Computed values

compound & space group & case & method & remark & result \\
\hline
In₂Ag₂STe₃ & C2, no. 5 & substitutional oxygen impurity at the sulfur site (OS), 1/4 substitution & DFT (PBEsol) & - & substitution energy -0.38 eV \\
Hg₅O₄Br₂ & Ibam, no. 72 & substitutional zinc impurity at the mercury site (ZnHg) (site 1 of 3), 1/20 substitution & r2SCAN+D4 & - & substitution energy -2.10 eV \\
Ir3Cu & P4/mmm & - & DFT (PBEsol) & - & bulk modulus 309 GPa \\
InBi₃Se₆ & Cmc2₁, no. 36 & (110) facet, d_slab = 8.9 Å & SCAN+rVV10 & doubtful: it includes the strain energy of another functional's geometry & surface energy 0.22 J/m2 \\
CaNi4Si2 & I4/mcm & (101) surface, 5.1 Å film & MGGAC & doubtful: the cells may differ in a second way, such as a distortion that only some of them made, so their differences needn't come from the stated change & density of states within about 0.2 eV of the Fermi level 0.589 states/eV per atom \\
HfTiSe3Te & P21/m & - & r2SCAN meta-GGA & - & density of states within about 0.4 eV of the Fermi level 0.319 states/eV per atom \\
SnPbS₂ & R3̄m, no. 166 & substitutional indium impurity at the tin site (InSn), 1/7 substitution & r2SCAN+rVV10 & - & substitution energy 0.06 eV \\
SnRh₂Y₃ & - & (101) film, ~10 Å thick, indexed on the ordered crystal's axes & HSEsol & - & work function 3.12 eV \\